Simulation summary

We ran PET-OMat-S (machine-learned potential) on a neutral missing Te atom (next to 5 Bi and 1 Sb) in a sheet of Bi₃SbSe₃Te₃ (20-atom cell, from the pure elements) and found that its defect formation energy is 1.72 eV.
We ran SevenNet-0+D3(BJ) (machine-learned potential) on neutral antisite Al on the In sublattice in tetragonal mercury indium aluminum telluride HgInAlTe₄ in I-4, #82 (35-atom cell, from the pure elements) and found that its defect formation energy is -0.22 eV.